Calculated properties

When ordered Ta0.5Nb0.5N [#44] (-1% (100) biaxial strain) is calculated with PBEsol, the calculated band gap is 0.00 eV. We ran HSE06 on a free-standing 2D crystal of InSbSeTe2 (remark: doubtful) and found that its ionization potential (IP) is 5.74 eV. We ran PBEsol on a free-standing 2D crystal of ordered Hf0.75Ti0.25S2 (with the lattice vectors of Hf3TiSe8) and found that its electron band mass is 0.60 mₑ. We ran r2SCAN on LiPSe2 [#9] (with the lattice vectors of LiAsSe2) (remark: doubtful) and found that its electron band mass is 0.39 mₑ.